Task: estimate the r²SCAN result for Hf5S8 (R-3m).
Answer: real part of the dielectric function at 633 nm -0.76 and ε″(633 nm) 3.6